When Ga$_{6}$HgAg$_{3}$Ba$_{2}$ (#187) is calculated with HSE12s (remark: doubtful), the formation energy referenced to the P6/mmm phases of BaAg$_{2}$Ga$_{3}$ and BaHg$_{2}$Ga$_{3}$ is -5.132 meV per atom. When Co$_{\mathrm{Al}}$ in AlInTe$_{3}$ (#160) (1-in-7 replacement) is calculated with HSE06 (remark: doubtful: the result may have an error that comes from the set-up or the analysis), the DOS near E$_{F}$ (about ±0.4 eV) is 0.023 states/eV per atom. When Br substituting for S in UPS (P4/nmm) (12.5% Br) is calculated with mBEEF, the DOS near E$_{F}$ (about ±0.4 eV) is 1.493 states/eV per atom, the spin polarisation in the vicinity of the Fermi level is 81.41 %, the total magnetic moment per cell is 19.77 μ_B and the maximum spin magnetic moment on a single atom is 2.413 μ_B. We ran SCAN+rVV10 on P$_{\mathrm{S}}$ (site 1 of 3) in a sheet of Ga$_{2}$In$_{2}$S$_{3}$Te$_{3}$ (1-in-6 replacement) (remark: doubtful: it includes the strain energy of another functional's geometry) and found that its substitutional energy is 1.62 eV. When the (110) facet of TiHfSe$_{4}$ (#74) (7.7 Å slab) is calculated with r2SCAN, the electron affinity (EA) is 5.31 eV. When V$_{\mathrm{Sn}}$[0] in SnClBr (#62) (vs. pure elements, 24 atoms/cell) is calculated with HSE06 (remark: doubtful: it includes the strain energy of another functional's geometry), the formation enthalpy is 2.07 eV. We ran r2SCAN-L on AgScInAl (Pmmm) and found that its DOS near E$_{F}$ (about ±0.4 eV) is 0.527 states/eV per atom. When Ag substituting for Ca (site 3 of 3) in CaGeO3 wollastonite (P-1) (1 in 6) is calculated with DD-RSH-CAM (remark: doubtful), the theoretical largest spacing between adjacent energy levels near the Fermi level is 4.509 eV.